First-principles data

compound	system	theory	remark	result
the gas-phase reaction Sc(hfac)3 → Sc(hfac)2 + hfac	hfac: hexafluoroacetylacetonato	a collision-limit estimate on PBE0-D3(BJ)	not checked against measurements; the functionals disagree widely	upper-limit estimate of log10(k∞ / s⁻¹) at T = 200 °C -25.5; upper-limit estimate of log10(k∞ / s⁻¹) at T = 300 °C -17.3; upper-limit estimate of log10(k∞ / s⁻¹) at T = 400 °C -11.5
amorphous oxide with a metal composition of In:Ga:Zn = 1:1:2	Zn atom (bonded to 5 O at 1.98 to 2.29 Å), defect-free, quenched sample 1	DFT-r2SCAN	such values missed their lab check; a learned potential made the glass; the sign means little, as η is near 1	⁶⁷Zn quadrupolar coupling constant C_Q -18.2 MHz; EFG asymmetry parameter η 0.98
the Ni adatom on Al/Ni-terminated CsCl-type NiAl(211)	ideal cut	RPBE	the same calculation in r2SCAN missed its lab check on pure metals' adatoms; its lowest form is Ni on Al's site plus Al adatom	ΔE_mig (⊥ [01-1], relative to lowest metastable state on path) 0.56 eV
amorphous Ga2O3	O atom (neighbours Ga at 1.82 Å (which has 4 O), Ga at 1.92 Å (5 O), Ga at 1.98 Å (4 O); 2.71 Å from the defect) at an O vacancy holding one H (charge +1; as H on metal; the missing O was bonded to 3 Ga; nearest metals Ga at 1.8 Å, Ga at 2.0 Å, Ga at 2.9 Å, Ga at 3.0 Å and Ga at 3.4 Å)	HSE06 ΔSCF on r2SCAN geometries	not checked against measurements; a learned potential made the glass; without the cell's charged background, about 0.2 eV higher per unit of positive charge	O 1s XPS binding energy shift vs. the mean over O atoms in the defect-free film 0.13 eV
gaseous MnCp(OH)	name: (cyclopentadienyl)(hydroxo)manganese	binary-encounter-Bethe (BEB) theory on Hartree-Fock orbitals with an ωB97M-V threshold	not checked against measurements; its ionization threshold is unsure; Hartree-Fock's electronic state may differ from DFT's	total ionisation cross section σ_ion for 10 eV electrons 0.548 Å²; total ionisation cross section σ_ion for 12 eV electrons 1.31 Å²; total ionisation cross section σ_ion for 15 eV electrons 2.64 Å²; total ionisation cross section σ_ion for 20 eV electrons 5.63 Å²; total ionisation cross section σ_ion for 30 eV electrons 10.3 Å²; total ionisation cross section σ_ion for 50 eV electrons 14.4 Å²
the reaction cyclo[CCCH(O)CHCH]* → cyclo[CCCCH(O)CH]* + H* on Ru(10-15)	-	optB88-vdW//rev-vdW-DF2	not checked against measurements	ΔE_rxn (species adsorbed separately) 0.13 eV
gas-phase ion-pair formation e⁻ + ZrCl4(PMe3) → ZrCl3(PMe3)⁺ + Cl⁻ + e⁻	-	PBE0-D3(BJ)//ωB97X-D3(BJ)	not checked against measurements	0 K thermochemical threshold energy 6.95 eV
HI adsorbed on the Mo(110) surface	-	detailed balance with unit sticking on r2SCAN+rVV10//rev-vdW-DF2	the same calculation in rev-vdW-DF2 missed its lab check on binding energies; some starts fell apart, so it may be short-lived	log10 of the rate constant for desorption in s⁻¹ at 200 °C 4.8; log10 of the rate constant for desorption in s⁻¹ at 300 °C 6.6; log10 of the rate constant for desorption in s⁻¹ at 400 °C 7.8
ferroelectric o-phase (Pca21) HfO2 (001) layer between two grounded N-terminated NbN (111) contacts	8 cation planes thick, rock-salt NbN strained to fit the film, abrupt single-domain model, polarization counted from cubic fluorite, planes counted from the interface that the polarization points away from	r2SCAN+rVV10	not checked against measurements; an electrode reconstructed	DOS at the Fermi level in cation layer 1 0.0016 per eV per cation; DOS at the Fermi level in cation layer 2 0.00010 per eV per cation; DOS at the Fermi level in cation layer 3 8.3e-06 per eV per cation; DOS at the Fermi level in cation layer 4 1.2e-06 per eV per cation; DOS at the Fermi level in cation layer 5 7.3e-06 per eV per cation; DOS at the Fermi level in cation layer 6 7.2e-05 per eV per cation
C2H2 adsorbate on Al3Ta(110), Al-terminated	-	rev-vdW-DF2	-	nearest surface Al distance from adsorbate C 1.98 Å; nearest surface Ta distance from adsorbate C 2.28 Å; d_C–H of the adsorbed species 1.10 Å; r(C–C) within the adsorbate 1.41 Å
SiH2OCH(CH3)2(ads) on TiSi2(021) (C49 structure, Si termination, a < c < b)	-	rev-vdW-DF2	-	shortest Si-Si bond length at the adsorbate/surface interface 2.32 Å; nearest surface Ti distance from adsorbate Si 2.91 Å; nearest surface Ti distance from adsorbate H 1.95 Å; r(C–C) within the adsorbate 1.52 Å; d_C–O of the adsorbed species 1.45 Å; d_O–Si of the adsorbed species 1.64 Å
gas-phase reaction GeF → Ge + F	-	ωB97M-V//PBE0-D3(BJ)	-	BDE at 298 K 506.7 kJ/mol; ΔG_rxn at 298 K and 1 bar 479 kJ/mol; ΔG_rxn at 500 K and 1 bar 460 kJ/mol; ΔG_rxn at 700 K and 1 bar 439 kJ/mol